Simulation summary

According to HSE06 on r²SCAN geometries, Sn_Si at the 90° Shockley partial in cubic silicon (Fd-3m) (Burgers vector 1/6⟨112⟩, line along ⟨110⟩, glide plane (111), core structure: glide set, with the single-period reconstruction, one defect per 15.4 Å of line) (remark: the same calculation in r2SCAN missed its lab check) has a defect–dislocation interaction energy, attraction counted as positive, Fermi energy 0.1 eV above the valence band edge of 0.49 eV and a defect–dislocation interaction energy, attraction counted as positive, Fermi energy 0.98 eV above the valence band edge of 0.49 eV.
At the HSE06 on r²SCAN geometries level, S on As's site at the As core of the 90° Shockley partial in GaAs (F-43m) (Burgers vector 1/6⟨112⟩, line along ⟨110⟩, glide plane (111), core structure: glide set, with the double-period reconstruction, one defect per 16.0 Å of line) (remark: the same calculation in r2SCAN missed its lab check in Si; includes the potential of a charged line, which depends on the cell) shows a defect–dislocation interaction energy, attraction counted as positive, Fermi energy 0.25 eV above the valence band edge of 0.09 eV and a defect–dislocation interaction energy, attraction counted as positive, Fermi energy 1.11 eV above the valence band edge of 1.97 eV.
According to HSE06 on r²SCAN geometries, interstitial sodium at the basal 90° Shockley partial with an carbon core in hexagonal silicon carbide (P6_3mc) (4H polytype, Burgers vector 1/3⟨1-100⟩, line along ⟨11-20⟩, glide plane (0001), core structure: glide set, with the double-period reconstruction, one defect per 12.3 Å of line) (remark: the same calculation in r2SCAN missed its lab check in Si) has a binding energy to the dislocation in charge state +1 (positive = attractive) of 2.01 eV.
At the DFT (PBEsol) level, Zn substituting for W at a ⟨100⟩ edge dislocation in cubic tungsten (Im-3m) (b = ⟨100⟩, line direction ⟨011⟩, slip plane (011), defect spacing of 8.9 Å along the line) (remark: the same calculation in r2SCAN missed its lab check) shows a binding energy to the dislocation (positive = attractive) of 1.70 eV.
According to HSE06 on r²SCAN geometries, the Ga vacancy at the threading screw (c-type) dislocation in GaN (P63mc) (Burgers vector [0001], line along [0001], lowest core structure found, one defect per 10.4 Å of line) (remark: the same calculation in r2SCAN missed its lab check in Si) has a defect–dislocation interaction energy, attraction counted as positive, Fermi energy 1.36 eV above the valence band edge of 7.23 eV and a defect–dislocation interaction energy, attraction counted as positive, Fermi energy 3.07 eV above the valence band edge of 4.04 eV.